formula, system, method, remark, stable charge with the Fermi level at the VBM of orthorhombic Hf0.5Zr0.5O2 [e], stable charge with the Fermi level at the CBM of orthorhombic Hf0.5Zr0.5O2 [e]
O_i near the o-Hf0.5Zr0.5O2(100)/a-SiO2 interface, "0.8 Å from interface 2 on the a-SiO2 side, q = +2: 1 O + 1 Si neighbours, q = -2: 1 Hf + 2 Si neighbours", r²SCAN, one site in one model; shallow levels aren't counted; includes a wider rearrangement of the stack; its rebonding leaves an atom further out short of a bond, 2, -2
O vacancy with added N near the interface of orthorhombic Hf0.5Zr0.5O2(100) on amorphous Al2O3, "0.7 Å deep in a-Al2O3, measured from interface 1", r²SCAN, one site in one model; shallow levels aren't counted; the passivant doesn't stay bonded at the defect; the defect moves or rebonds away from this site; includes a wider rearrangement of the stack; a more oxidized form may be more stable, 5, -1